DFT results

formula	space group	theory	magnetic moment [μB/atom]
tetragonal Ni1 Pd5	P4/mmm	PBEsol	0.36